We ran DD-PBE0 on HSE06 geometries on a defect pair of La incorporated on the Hf sublattice and Li in an interstitial position in monoclinic HfO2 (space group P2_1/c, no. 14) (charge +1, spin 1/2, about C1 symmetry, nucleus: Hf with 7 O at 1.99 to 2.26 Å, 2.23 Å from the atom with the most spin) and found that its spin-up minus spin-down electron count in the atom's Voronoi cell is -0.013 electrons.